La2AgCuO2Se2 (space group P-4m2) / r²SCAN (remark: has imaginary modes; without LO-TO splitting) / highest Γ-point phonon frequency 439 cm⁻¹
VAu4 (space group I4/m) / r²SCAN / single-axis rms displacement u_rms (V, 298 K) 0.087 angstrom / single-axis rms displacement u_rms (Au, 298 K) 0.089 angstrom